Al2Ge2O7 (001) in C2/c, no. 15, Al-terminated, with 2 O beneath, from the bulk band edges / r²SCAN / conduction band minimum below the vacuum level 2.71 eV